Calculated properties

When an Al dopant on an In site complexed with a Mo dopant on an In site in bixbyite indium oxide (Ia-3) (charge +2, spin 1/2, on the In site with 6 O at a mean 2.18 Å and the In site with 6 O at a mean 2.19 Å, about C1 symmetry, nucleus: In with 6 O at 2.15 to 2.42 Å, 3.43 Å from the atom with the most spin) is calculated with HSE06 (remark: rough, as it's sensitive to the k-mesh; the isotropic part lacks core polarization), the smallest-magnitude principal value of the ¹¹⁵In hyperfine tensor is 44.5 MHz, the intermediate-magnitude principal value of the ¹¹⁵In hyperfine tensor is 44.6 MHz and the largest-magnitude principal value of the ¹¹⁵In hyperfine tensor is 47.3 MHz.